* NiCu3Al4 (Cmmm): PBEsol+DMFT theoretical band gap 0.00 eV
* Mo4TaTi (Cmmm, #65), (100) face, thickness t = 6.7 Å: HSE06 theoretical band gap 0.00 eV